Simulation summary

Task: estimate the PET-OMat-S (machine-learned potential) result for NiPd3InBi (space group P3m1, #156).
Answer: lowest zone-center optical phonon frequency (negative if imaginary) 40.67 cm⁻¹

Task: estimate the DFT-PBEsol result for Mg2Hg2S3Se (space group C2/m, #12) (remark: doubtful).
Answer: heat of formation -0.73 eV/atom